Formula; Case; Method; Remark; Result
gaseous ScH(NMe2)2; name: bis(dimethylamido)hydridoscandium; G0W0@ωB97X-D3(BJ)//ωB97X-D3(BJ); not checked against measurements; "EB of occupied level 13 (numbered from the HOMO, degenerate levels grouped) 22.7 eV; EB of occupied level 14 (numbered from the HOMO, degenerate levels grouped) 27.0 eV; EB of occupied level 15 (numbered from the HOMO, degenerate levels grouped) 37.9 eV"
gaseous Pt(MeCp)Me; name: methyl(methylcyclopentadienyl)platinum; G0W0@ωB97X-D3(BJ)//ωB97X-D3(BJ); "not checked against measurements; a ground state's spin is unsure"; "EB of occupied level 13 (numbered from the HOMO, degenerate levels grouped) 15.0 eV; EB of occupied level 14 (numbered from the HOMO, degenerate levels grouped) 16.9 eV; EB of occupied level 15 (numbered from the HOMO, degenerate levels grouped) 18.1 eV; EB of occupied level 16 (numbered from the HOMO, degenerate levels grouped) 21.1 eV; EB of occupied level 17 (numbered from the HOMO, degenerate levels grouped) 21.2 eV; EB of occupied level 18 (numbered from the HOMO, degenerate levels grouped) 22.9 eV"
gaseous Co(SiH3)(CO)3; name: tricarbonyl(silyl)cobalt; G0W0@ωB97X-D3(BJ)//ωB97X-D3(BJ); not checked against measurements; "EB of occupied level 13 (numbered from the HOMO, degenerate levels grouped) 18.9 eV; EB of occupied level 14 (numbered from the HOMO, degenerate levels grouped) 19.5 eV; EB of occupied level 15 (numbered from the HOMO, degenerate levels grouped) 34.8 eV"
gaseous Hf(SiMe3)(OMe)3; name: trimethoxo(trimethylsilyl)hafnium; G0W0@ωB97X-D3(BJ)//ωB97X-D3(BJ); not checked against measurements; "EB of occupied level 13 (numbered from the HOMO, degenerate levels grouped) 21.4 eV; EB of occupied level 14 (numbered from the HOMO, degenerate levels grouped) 21.9 eV; EB of occupied level 15 (numbered from the HOMO, degenerate levels grouped) 22.3 eV; EB of occupied level 16 (numbered from the HOMO, degenerate levels grouped) 30.1 eV"